DFT results

We ran HSE06 + transition-state theory with a kT/h prefactor on a regular O atom near the interface of amorphous SiO2 on rutile SnO2(101) (3.7 Å into the amorphous SiO2 from interface 1, total charge +1, reaction: O-H → H on another O, sought towards the channel's middle) (remark: one path at one site in one model; a higher saddle may be missing; not checked against measurements) and found that its log10 of the zero-point-corrected reverse rate per second (at 125 °C) is -1.8 and its log10 of the zero-point-corrected reverse rate per second (at 400 °C) is 4.5.

When an O vacancy near the interface of amorphous Al2O3 on SnO(001) (2.7 Å into the amorphous Al2O3 from interface 1, total charge 0, reaction: the O vacancy + H2 → 2 H on its cations) is calculated with r2SCAN+rVV10 + transition-state theory with a kT/h prefactor (remark: one path at one site in one model; the products have a lower arrangement; not checked against measurements), the log10 of the zero-point-corrected reverse rate per second (at 125 °C) is -5.8 and the log10 of the zero-point-corrected reverse rate per second (at 400 °C) is 2.1.

We ran r2SCAN+rVV10 + transition-state theory with a kT/h prefactor on an O vacancy near the interface of amorphous Al2O3 on amorphous SiO2 (0.9 Å into the amorphous SiO2 from interface 1, total charge 0, reaction: Si-Si + a free H atom → Si• + H-Si, or a bridge of H) (remark: one path at one site in one model; not checked against measurements) and found that its log10 of the zero-point-corrected reverse rate per second (at 125 °C) is 10.5 and its log10 of the zero-point-corrected reverse rate per second (at 400 °C) is 11.7.

When a dangling bond of Ge3≡Ge• type near the Ge(001)/GeO₂ interface (1.5 Å into the Ge from interface 2, total charge 0, reaction: Ge-H + H2O → Ge-OH + H2) is calculated with r2SCAN + transition-state theory with a kT/h prefactor (remark: one path at one site in one model; the products have a lower arrangement; not checked against measurements), the log10 of the zero-point-corrected reverse rate per second (at 125 °C) is -5.8 and the log10 of the zero-point-corrected reverse rate per second (at 400 °C) is 2.1.

We ran RPBE + transition-state theory with a kT/h prefactor on an O vacancy in the interfacial region between Al₂O₃ and the As-terminated In₀.₅Ga₀.₅As(001) substrate (1.8 Å into the amorphous Al2O3 from interface 1, the upper As-terminated (001) face of In0.5Ga0.5As against Al2O3, total charge 0, reaction: the O vacancy + H2 → 2 H on its cations) (remark: one path at one site in one model; not checked against measurements) and found that its log10 of the zero-point-corrected reverse rate per second (at 125 °C) is -8.4 and its log10 of the zero-point-corrected reverse rate per second (at 400 °C) is 0.5.

We ran r2SCAN + transition-state theory with a kT/h prefactor on Si dangling-bond defect of the Si_2O≡Si type near the interface of SiO₂ on Si(001) (1.2 Å into the Si from interface 1, total charge +1, reaction: Si-H + H on an anion → bare Si + H2) (remark: one path at one site in one model; the same calculation in HSE06 missed its lab check) and found that its log10 of the zero-point-corrected reverse rate per second (at 125 °C) is 5.5 and its log10 of the zero-point-corrected reverse rate per second (at 400 °C) is 8.8.

When a regular Si-O bond near the interface of SiO2 on relaxed Si0.25Ge0.75(001) (0.4 Å into the Si0.25Ge0.75 from interface 1, total charge 0, reaction: Si-O + H2 → Si-H + H-O) is calculated with r2SCAN + transition-state theory with a kT/h prefactor (remark: one path at one site in one model; the products have a lower arrangement; not checked against measurements), the log10 of the zero-point-corrected reverse rate per second (at 125 °C) is 3.9 and the log10 of the zero-point-corrected reverse rate per second (at 400 °C) is 7.8.

We ran HISS + transition-state theory with a kT/h prefactor on near-interface O vacancy in SiO₂/GaN(1-100) (0.7 Å into the amorphous SiO2 from interface 1, total charge 0, reaction: the O vacancy + H2 → 2 H on its cations) (remark: one path at one site in one model; an end point may not be fully relaxed; the end differs between HSE06 and r2SCAN; not checked against measurements) and found that its log10 of the zero-point-corrected reverse rate per second (at 125 °C) is -1.2 and its log10 of the zero-point-corrected reverse rate per second (at 400 °C) is 4.8.

We ran r2SCAN + transition-state theory with a kT/h prefactor on an N dangling bond (backed by two Si) near the interface of Si₃N₄ on the polar faces of Al₀.₂₅Ga₀.₇₅N (4.8 Å into the amorphous Si3N4 from interface 2, the N face, (000-1), of Al0.25Ga0.75N against Si3N4, total charge 0, reaction: N-H → bare N + H on a nearby anion) (remark: one path at one site in one model; not checked against measurements) and found that its log10 of the zero-point-corrected reverse rate per second (at 125 °C) is 10.4 and its log10 of the zero-point-corrected reverse rate per second (at 400 °C) is 11.7.

We ran HISS + transition-state theory with a kT/h prefactor on a Si dangling bond (backed by two Si and one O) near the interface of Al-doped HfO2/SiO2 on Si(001) (0.4 Å into the Si from interface 4, the lower (001) face of Si against SiO2, total charge 0, reaction: Si• + H2 → Si-H + H) (remark: one path at one site in one model; the released atom ends up bonded, not free; an end point may not be fully relaxed; the same calculation in HSE06 missed its lab check) and found that its log10 of the zero-point-corrected reverse rate per second (at 125 °C) is 3.1 and its log10 of the zero-point-corrected reverse rate per second (at 400 °C) is 7.4.

We ran HISS + transition-state theory with a kT/h prefactor on a dangling bond of Si3≡Si• type near the Si(001)/HfO₂ interface (0.7 Å into the Si from interface 2, the lower (001) face of Si against HfO2, total charge 0, reaction: Si• + HF → Si-F + H) (remark: one path at one site in one model; the released atom ends up bonded, not free; more than one step, with one saddle converged; a carrier stays in the bands, so the reacting atoms have another charge; not checked against measurements) and found that its log10 of the zero-point-corrected reverse rate per second (at 125 °C) is -2.3 and its log10 of the zero-point-corrected reverse rate per second (at 400 °C) is 4.2.

We ran HISS + transition-state theory with a kT/h prefactor on a Si dangling bond (backed by three Si, a centre of the Pb family) near the interface of SiO2 on Si0.75Ge0.25(110) strained to Si (0.9 Å into the Si0.75Ge0.25 from interface 1, total charge 0, reaction: Si• + NH3 → Si-NH2 + H) (remark: one path at one site in one model; the bonds that change differ from those named; the released atom ends up bonded, not free; the products have a lower arrangement; not checked against measurements) and found that its log10 of the zero-point-corrected reverse rate per second (at 125 °C) is 9.7 and its log10 of the zero-point-corrected reverse rate per second (at 400 °C) is 11.2.

We ran HISS + transition-state theory with a kT/h prefactor on a regular Si-Si bond near the SiO₂/Si₀.₅Ge₀.₅(001) interface with Si₀.₅Ge₀.₅ strained to Si (1.6 Å into the Si0.5Ge0.5 from interface 1, total charge 0, reaction: Si-Si + NH3 → Si-NH2 + H-Si) (remark: one path at one site in one model; the bonds that change differ from those named; an end point may not be fully relaxed; not checked against measurements) and found that its log10 of the zero-point-corrected reverse rate per second (at 125 °C) is -10.5 and its log10 of the zero-point-corrected reverse rate per second (at 400 °C) is -0.7.

When a Ga dangling bond back-bonded to three As atoms near the HfO₂/GaAs(110) interface (1.0 Å into the GaAs from interface 2, the lower (110) face of GaAs against HfO2, total charge 0, reaction: Ga• + H2O → Ga-OH + H) is calculated with r2SCAN+rVV10 + transition-state theory with a kT/h prefactor (remark: one path at one site in one model; the released atom ends up bonded, not free; not checked against measurements), the log10 of the zero-point-corrected reverse rate per second (at 125 °C) is 3.2 and the log10 of the zero-point-corrected reverse rate per second (at 400 °C) is 7.4.